First-principles data

Compound & Space group & Theory & Result \\
\hline
BaEuTe₃Zn & Cmcm & r2SCAN+rVV10 & average Bader volume of Ba 29.2 Å³; average Bader volume of Eu 21.3 Å³; average Bader volume of Zn 16.9 Å³; average Bader volume of Te 45.6 Å³ \\
CaCuNiSi₂ & I4̄m2 & r2SCAN & reflectivity (450 nm) 38 %; reflectivity (550 nm) 36 %; reflectivity (633 nm) 47 %; reflectivity (650 nm) 51 % \\
BrIOTl₄ & P2₁/m & r2SCAN+rVV10 & cell volume per atom 31.3 Å³/atom \\
CuIrZr₂ & P2₁/m & r2SCAN & cell volume per atom 18.0 Å³/atom \\